First-principles data

compound	symmetry	theory	result
RbTlCl2	Fm-3m	DD-RSH-CAM with spin-orbit coupling	calculated band gap 5.67 eV
PbFeO₃	R3	r2SCAN meta-GGA	cell volume per atom 12.2 Å^3/atom
Ca₂HgAs₂	Cmc2₁	HSE06 hybrid DFT	magnetic moment 0.00 μB/atom
Fr2GeH6	Fm-3m	r2SCAN meta-GGA	cell volume per atom 18.9 Å^3/atom